DFT results

aqueous cleavage of the Hf-O bond of Hf(OH)3-OTi(OH)3 (a cluster model of doped or mixed HfO2) by HCl, route starting with metal binding of the new group, in 1 M pre-associated etchant with 3 extra explicit solvent waters
functional: ωB97M-V/SMD//B3LYP-D4
remark: this method missed its lab check; the change with temperature is unreliable; the metal has fewer neighbors than in many solids, so may react far more easily than its film; the metal may hold too few waters; ωB97M-V's barriers on metals are below measured ones; forms with a further bridge, which can be much lower, were left out
effective activation Gibbs energy at 80 °C (maximum rise above the lowest preceding minimum, reactants included): 81.5 kJ mol⁻¹
per-bond log10 TST rate (rate in s⁻¹) for 1 M preassociated etchant at T = 80 °C: 0.8